In3Ga3AlAs7 (space group R3m) (on the lattice of In3Ga3AlP7) was studied in HSE12, where its calculated energy band gap equals 1.62 eV.

Within SevenNet-0 (machine-learned potential), Al2ZnGeO6 (space group R3) (on the lattice of Sc2ZnGeO6) is found to have a lowest optical-branch frequency at the BZ center (negative for an imaginary mode) of 50.02 cm-1.

Within LDA, GaBiO<sub>4</sub> (space group No. 65) is found to have an E<sub>f</sub> of -1.35 eV per atom.

NaZn<sub>2</sub>GaO<sub>4</sub> (space group No. 121) was studied in WC, where its m<sub>e</sub>* equals 0.23 m_0.